First-principles data

Within DFT (r2SCAN), Ti2CoIr2AuAl2 [No. 115] is found to have a quadrupole coupling size (Co) of 10.1 MHz, a highest NQR line (Co) of 2.15 MHz, a field gradient Vzz (Al) of 0.26 ×10²¹ V/m², a field gradient's asymmetry (Al) of 0.56, a quadrupole coupling size (Al) of 0.919 MHz and a highest NQR line (Al) of 0.262 MHz.
MnPd2Zn [No. 47] was studied in DFT (r2SCAN), where its quadrupole coupling size (Pd) equals 75.5 MHz, its highest NQR line (Pd) equals 22.6 MHz, its field gradient Vzz (Zn) equals 1.67 ×10²¹ V/m², its field gradient's asymmetry (Zn) equals 0.47, its quadrupole coupling size (Zn) equals 4.94 MHz and its highest NQR line (Zn) equals 1.42 MHz.
Within DFT (r2SCAN), Sr2PdCuN [No. 123] is found to have a quadrupole coupling size (Cu) of 48.4 MHz, a highest NQR line (Cu) of 24.2 MHz, a field gradient Vzz (N) of 3.55 ×10²¹ V/m², a field gradient's asymmetry (N) of 0.00, a quadrupole coupling size (N) of 1.75 MHz and a highest NQR line (N) of 1.32 MHz.
Within DFT (r2SCAN), ZnGa6Al12 [No. 148] is found to have a quadrupole coupling size (Ga) of 10.4 MHz and a highest NQR line (Ga) of 5.59 MHz.
Within r2SCAN+rVV10, BiMnSn2Te5 [No. 4] is found to have a quadrupole coupling size (Mn) of 13.6 MHz and a highest NQR line (Mn) of 3.89 MHz.
Rb2CuCl4·2H2O [P42/mnm] was studied in r2SCAN+U, where its quadrupole coupling size (Cu) equals 83.0 MHz, its highest NQR line (Cu) equals 41.8 MHz, its field gradient Vzz (O) equals -16.0 ×10²¹ V/m², its field gradient's asymmetry (O) equals 0.43, its quadrupole coupling size (O) equals 9.91 MHz and its highest NQR line (O) equals 2.88 MHz.
Ge2AsTe6 [No. 15] was studied in r2SCAN+rVV10, where its quadrupole coupling size (As) equals 34.5 MHz and its highest NQR line (As) equals 19.9 MHz.
KBeH3 [P21/c] was studied in DFT (r2SCAN), where its quadrupole coupling size (Be) equals 0.860 MHz and its highest NQR line (Be) equals 0.447 MHz.